formula, case, theory, remark, result
bare Cu(111), "RuO4 adsorbed on a full inhibitor layer of butyl(dimethylamino)dimethylsilane (bound by SiMe2(nBu)(NMe2) → SiC8H20N* + ½ H2; 1.3 per nm²), 1.48 nm² cell, gas at 10 Pa", transition-state theory on rev-vdW-DF2//r2SCAN+rVV10, not checked against measurements; with estimated vibrations, "common logarithm of the fraction of sites occupied by the intact molecule at equilibrium at 250 °C, disregarding reactions 0.0"
a-HfO2 (F coverage: 6.7 nm⁻²), "reaction F* + Hf(NEtMe)4 → NEtMe* + HfF(NEtMe)3 (Hf(NEtMe)4 = tetrakis(ethylmethylamido)hafnium), at a gas pressure of 10 Pa, in a 1.19 nm² simulation cell", transition-state theory on optB88-vdW//r2SCAN+rVV10, "r2SCAN+rVV10 missed its lab check on sticking probabilities; a higher saddle may lie on the way; crowded by its periodic images; one patch of a glass that a learned potential made; the product can fall back, so it assumes a further step that takes 1 s; the slab has a lower form", "log10 of the net turnover frequency in s⁻¹ at 150 °C, neglecting competing reactions -3.9; log10 of the net turnover frequency in s⁻¹ at 250 °C, neglecting competing reactions 0.4; log10 of the net turnover frequency in s⁻¹ at 350 °C, neglecting competing reactions 3.6; log10 of the net turnover frequency in s⁻¹ at 450 °C, neglecting competing reactions 3.9"
pristine W(110), "reaction [C6H5N]H* + SiH2(NEt2)2 → [C6H5N]SiH2(NEt2)* + HNEt2 (SiH2(NEt2)2 = bis(diethylamino)silane) at a full inhibitor layer of aniline (bound by aniline → C6H6N* + ½ H2; 2.7 per nm²), lateral cell area: 1.48 nm²", optB88-vdW//r2SCAN+rVV10, not checked against measurements, ΔE_rxn (separated reactants → adsorbed products) -0.07 eV
"Si(100)-(2×1), with one H on each dimer atom, carrying the product of Si-H* + Ru(tmm)(CO)3 → Si-Ru(CO)3(tmm·H)*", "reaction Ru(CO)3(tmm·H)* + H2 → RuH(CO)3* + tmm·H2, at a gas pressure of 10 Pa, in a 1.18 nm² simulation cell", transition-state theory on optB88-vdW//r2SCAN+rVV10, not checked against measurements; the precursor's own reaction is doubtful, "Arrhenius parameter Ea for the rate constant from the adsorbed state at 250 °C 1.19 eV; log k (base 10, k in s⁻¹) for the surface reaction from the adsorbed state at 250 °C -1.2; log10 of the backward rate constant (s⁻¹) at 250 °C -0.2; Ea for desorption of the gaseous product (Arrhenius, 250 °C) 0.98 eV; log10[k_des(product) (s⁻¹)] at 250 °C 8.3; base-10 logarithm of the reactive sticking coefficient, 250 °C -13.4"